DFT results

BiCl (#12), point defect V_{Cl}× (site 2 of 2), supercell of 24 atoms, under chlorine-rich conditions by vdW-DF (remark: doubtful: it includes the strain energy of another functional's geometry) => formation enthalpy 2.34 eV
WMoSSe3 (Cm), sheet, 2 layers by optB88-vdW => hole effective mass (harmonic mean over directions) 1.310 m0